HSE06 run on Al₃Co₄Si (P4/mmm, no. 123) finished: net magnetic moment μ = 0.29 Bohr magnetons per atom
r²SCAN-L run on InPt₄Sr (F4̄3m, no. 216) finished: D(E) averaged from about 0.2 eV below to about 0.2 eV above E_F = 0.347 states/eV per atom
rMGGAC run on HfHgI₆ (R3̄, no. 148) finished: computed band gap = 1.45 eV
rev-vdW-DF2 run on CoO₂Sr (P3₁21, no. 152) finished: net magnetic moment μ = 0.75 Bohr magnetons per atom
r²SCAN+rVV10 run on S₃SeTe₂Zn₆ (P3m1, no. 156) finished: direction-averaged hole mass m_h (harmonic mean) = 0.316 m0
PBEsol run on AlCrNiTi (F4̄3m, no. 216), uniaxial [001] strain of +2.4%, laterally clamped (remark: without LO-TO splitting) finished: highest Γ-point phonon frequency = 323 1/cm
r²SCAN+D3(BJ) run on AcScSO6 (P312) (remark: without LO-TO splitting) finished: highest Γ-point phonon frequency = 752 1/cm
LDA run on MoPtRhW (Pmmm, no. 47) finished: mean atomic volume = 14.4 Å^3/atom
r²SCAN+D4 run on CsF₄Ga (P4/mmm, no. 123) finished: maximum phonon frequency at Γ (simulation cell) = 620.5 1/cm
r²SCAN+rVV10 run on Sc2O (P63mc) finished: D(E) averaged from about 0.2 eV below to about 0.2 eV above E_F = 0.873 states/eV per atom
HSE06 run on calcium disilicide (P6/mmm, no. 191), using the BaSi₂ cell parameters finished: D(E) averaged from about 0.2 eV below to about 0.2 eV above E_F = 0.493 states/eV per atom
HSE06 run on GeLa₂MgO₆ (R3̄, no. 148), uniaxial strain ε = +3% along [112̄0] finished: computed direct band gap = 6.040 eV, E_strain = 7.756 meV per atom, uniaxial tensile stress (negative in compression) = 7.054 GPa
PBEsol run on AuRhZnZr (I4̄m2, no. 119) finished: mean atomic volume = 16.0 Å^3/atom
mBEEF run on AlGaLi₂O₄ (I4̄, no. 82) finished: electron effective mass = 0.48 m0
PBEsol run on β-aluminum titanate (Cmcm, no. 63), uniaxial strain ε = +2.4% along [010] finished: mean atomic volume = 10.3 Å^3/atom
PBEsol run on PdSn2 (Fm-3m) finished: K_0 = 93 GPa